Compound; Symmetry; Method; Change in DFT band gap on going to the zinc-blende structure [eV]; Relative change in volume on going to the zincblende phase [%]
AgAt; Fm-3m, no. 225; the relaxation of a second structure type (r2SCAN+rVV10); 0.31; 24.7
rock-salt AgBr; -; the relaxation of a second structure type (r2SCAN); 0.24; 25.8
TiH; Fm-3m; the relaxation of a second structure type (r2SCAN); 0.00; 11.0